indium molybdenum fluoride (InMoF6) [R-3] by r2SCAN+U (remark: the magnetic order is undecided) => net spin moment 0.38 Bohr magnetons per atom
Mg-Tl compound Mg5Tl [Cm] by DFT-r2SCAN => mean atomic volume 23.2 Å3/atom